Computed values

HfZr3Se8 (space group P-43m), at 2 GPa by DFT-LDA → volume 22.3 A^3/atom
AlC2Ta (space group P3m1) by DFT (PBEsol) → volume 11.9 A^3/atom
In2GaP3 (space group P3m1) by DFT (PBE) → volume 24.9 A^3/atom
AgAu3Cd3Co (space group P4mm) by PET-OMat-S (machine-learned potential) → volume 18.1 A^3/atom